SrH12O6Cl2 (space group P321, #150), chlorine-site bromine (Br_Cl), substituted fraction x = 1/4
functional: DFT-HSE06
lattice constant a: 8.043 Å
lattice constant c: 4.225 Å
mean distance from the doped site to its 6 nearest neighbours: 2.358 Å
change in volume per atom: 2.077 %

BaCu3S3 (space group R-3, #148)
functional: DFT-r2SCAN
lattice constant a: 6.703 Å
lattice constant c: 22.08 Å